| compound | symmetry | system | method | remark | E_surf [J m⁻²] |
|---|---|---|---|---|---|
| (001) orthorhombic AgNO3 surface | P2_12_12 | 20.4-Å-thick slab | HSE | - | 0.2 |
| (010) orthorhombic Cd3S2Te surface | Imm2 | 19.3-Å-thick slab | SevenNet-l3i5 (machine-learned potential) | - | 0.3 |
| (001) orthorhombic Ca3CrN3 surface | Cmcm | 10.0-Å-thick slab | LDA | doubtful: it includes the strain energy of another functional's geometry | 1.1 |
| MoPt3Ni3 | P63/m | (0001) surface, 8.6 Å film | vdW-DF2 | doubtful: it includes the strain energy of another functional's geometry | 1.1 |
| (001) orthorhombic BaZnSn2 surface | Cmcm | 9.5-Å-thick slab | r²SCAN | - | 0.6 |
| (11-20) rhombohedral NaRhSe2 surface | R-3m | 3.8-Å-thick slab | PET-OMat-S (machine-learned potential) | - | 0.5 |
| (100) tetragonal Ni8Sb surface | I4/mmm | 11.3-Å-thick slab | GAM | doubtful: it includes the strain energy of another functional's geometry | 2.3 |
| (010) orthorhombic Ti2In surface | Cmcm | 14.4-Å-thick slab | HSE | doubtful: it includes the strain energy of another functional's geometry | 1.6 |
| LaIrSbO | P4/nmm | (101) surface, 7.6 Å film | HSE | doubtful: it includes the strain energy of another functional's geometry | 0.9 |
| (11-20) hexagonal YAuSi surface | P-6m2 | 4.3-Å-thick slab | MS1 | doubtful: it includes the strain energy of another functional's geometry | 1.5 |
| (10-11) rhombohedral Nb3W2Mo2 surface | R-3m | 3.8-Å-thick slab | PET-OMAD-S (machine-learned potential) | - | 3.3 |
| CrRh2 | P63/mmc | (0001) surface, 6.4 Å film | GGA-PBEsol | - | 1.7 |
| (010) orthorhombic CsK2Br3 surface | Immm | 6.9-Å-thick slab | r²SCAN+D4 | - | 0.1 |
| (100) tetragonal HfPd4In3 surface | I4/mmm | 4.6-Å-thick slab | HSE | doubtful: it includes the strain energy of another functional's geometry | 1.1 |
| (11-20) rhombohedral Ti4CuAl3 surface | R3m | 4.3-Å-thick slab | r²SCAN | - | 1.7 |
| (100) tetragonal BaAgBi surface | P4/nmm | 10.0-Å-thick slab | r²SCAN+D3(BJ)-ATM | - | 0.7 |
| (11-20) trigonal HfZrSbAs surface | P-3m1 | 9.7-Å-thick slab | r²SCAN | - | 1.5 |
| Ni2GeSi | Pmc21 | (010) surface, 5.6 Å film | GGA-PBEsol | - | 2.2 |
| (100) monoclinic Pd7Au5 surface | C2/m | 6.4-Å-thick slab | MACE-MPA-0 (machine-learned potential) | - | 1.2 |
| (001) cubic SrIrSi surface | P2_13 | 9.7-Å-thick slab | HSE | doubtful: it includes the strain energy of another functional's geometry | 0.9 |
| (11-20) trigonal LaAu2ZnGa2 surface | P-3m1 | 4.4-Å-thick slab | r²SCAN | - | 1.0 |
| (100) tetragonal Mg2CdZn2S5 surface | I-4m2 | 7.8-Å-thick slab | GGA-PBEsol | - | 0.5 |
| (10-11) rhombohedral Co2ZnSn4 surface | R-3m | 7.2-Å-thick slab | GGA-PBEsol | - | 1.0 |
| FeCo4Ni3 | R3m | (11-20) surface, 3.7 Å film | GGA-PBEsol | - | 2.8 |
| (110) orthorhombic LaAu2 surface | Imma | 7.8-Å-thick slab | PET-OMAD-S (machine-learned potential) | - | 1.0 |
| (11-20) rhombohedral RhAl3S6 surface | R-3 | 6.0-Å-thick slab | r²SCAN | - | 0.6 |
| (010) orthorhombic TaVGe surface | Pnma | 3.4-Å-thick slab | r²SCAN | - | 2.5 |
| (11-20) trigonal K2AgCoH6 surface | P-3m1 | 11.2-Å-thick slab | PET-OMat-S (machine-learned potential) | - | 0.3 |
| (110) tetragonal Mg2NF surface | I4_1/amd | 4.4-Å-thick slab | SevenNet-l3i5 (machine-learned potential) | - | 2.1 |
| SrNiCuSi | R3m | (11-20) surface, 8.1 Å film | LDA | doubtful: it includes the strain energy of another functional's geometry | 1.6 |
| (010) orthorhombic In2Ga3As2Sb3 surface | Imm2 | 8.6-Å-thick slab | r²SCAN | - | 0.5 |
| (10-10) hexagonal HfZr2 surface | P6/mmm | 17.1-Å-thick slab | SevenNet-0 (machine-learned potential) | - | 1.4 |